formula & symmetry & system & theory & remark & E_surf [J/m²] & experiment \\
\hline
alpha-ErLiO₂(001) & - & 7.8 Å thick layer & PBE & doubtful: the run may have ended in a false, metastable or unconverged electronic or spin state & 0.53 & - \\
CIn₂Te(11-20) & R3m & 6.0 Å thick layer & PET-OMat-S (machine-learned potential) & - & 0.47 & - \\
Co₂Pd(110) & I4/mmm & 7.4 Å thick layer & PBEsol & - & 2.31 & - \\
NiO₂Sr(001) & Cmcm & 3.7 Å thick layer & rigid-ion Morse (force field) & - & 1.01 & - \\
K₄SeTe(11-20) & R-3m & 5.6 Å thick layer & MACE-MPA-0 (machine-learned potential) & - & 0.21 & - \\
GaInSb₂(11-20) & P3m1 & 6.7 Å thick layer & MACE-MPA-0 (machine-learned potential) & - & 0.34 & - \\
rock-salt indium nitride(001) & Fm-3m & 11.6 Å thick layer & PET-MAD-S 1.6 (machine-learned potential) & - & 0.95 & - \\
Be₂CoMn(110) & Fm-3m & 5.6 Å thick layer & PBEsol & - & 2.93 & - \\
zirconium diarsenide(001) & Pnma & 9.0 Å thick layer & PBE & doubtful: it includes the strain energy of another functional's geometry & 1.23 & - \\
PtSn4 & Ccce & (001) surface, 9.6 Å film & PBE & - & 0.58 & - \\
HfTiSi2 & Pmn21 & (100) surface, 3.7 Å film & PBEsol & - & 2.19 & - \\
rock-salt yttrium nitride(001) & Fm-3m & 7.3 Å thick layer & PBEsol & - & 1.15 & - \\
strontium subnitride(11-20) & R-3m & 5.7 Å thick layer & PBEsol & - & 0.69 & - \\
Mg₂O₈Ti₃(100) & C2/m & 4.9 Å thick layer & PBEsol & doubtful: it includes the strain energy of another functional's geometry & 0.80 & - \\
HfZrPdPtSi2 & Pmc21 & (010) surface, 7.5 Å film & PBEsol & - & 2.49 & - \\
WZ indium phosphide(11-20) & - & 6.3 Å thick layer & PBE & - & 0.56 & InP (F-43m): surface energy 0.86 J/m² (single crystal, (110) face, indentation bend fracture) \\
ThCr2Si2-type As₂BaCo₂(101) & - & 11.4 Å thick layer & PBE & - & 0.82 & - \\
BrClK₂(11-20) & R-3m & 6.6 Å thick layer & LDA & - & 0.33 & - \\
CaCl2-type calcium bromide(001) & Pnnm & 4.3 Å thick layer & PET-MAD-S 1.6 (machine-learned potential) & - & 0.27 & - \\
iridium(III) selenide(010) & Pbcn & 12.6 Å thick layer & LDA & doubtful: it includes the strain energy of another functional's geometry & 1.39 & - \\
Zn3SSe2 & P63mc & (10-10) surface, 6.9 Å film & RPBE & - & 0.25 & - \\
Al₂GeO₇Si(010) & Cm & 7.9 Å thick layer & MACE-MPA-0 (machine-learned potential) & - & 1.58 & - \\
Li2ZrF6 & P-31m & (10-10) surface, 8.6 Å film & PBEsol & - & 0.28 & - \\
hafnium titanate(010) & P2₁/m & 7.7 Å thick layer & MACE-MPA-0 (machine-learned potential) & doubtful & 0.52 & - \\
θ-TaN & P-6m2 & (11-20) surface, 10.2 Å film & PET-OMAD-S (machine-learned potential) & - & 3.05 & - \\
orthorhombic nickel germanide(010) & - & 7.0 Å thick layer & PBE & - & 1.43 & - \\
NbO₈Ti₂W(001) & Immm & 6.8 Å thick layer & r2SCAN & - & 0.90 & - \\
Li2F & P-3m1 & (11-20) surface, 4.3 Å film & SevenNet-0 (machine-learned potential) & - & 0.34 & - \\
β-silicon nitride(0001) & - & 5.9 Å thick layer & PBE & - & 2.57 & Si3N4 (phase not stated): mean surface energy 1.8 J/m² (powder, clean, not oxidised) \\
AlBN₂(11-20) & P3m1 & 5.7 Å thick layer & PBEsol+D3(BJ) & doubtful: it includes the strain energy of another functional's geometry & 1.24 & - \\
ZnCl2 & I-42d & (110) surface, 7.8 Å film & PBE+D3 & doubtful: it includes the strain energy of another functional's geometry & 0.34 & - \\
W2Mo3 & C2/m & (100) surface, 6.4 Å film & EAM (force field) & - & 2.54 & - \\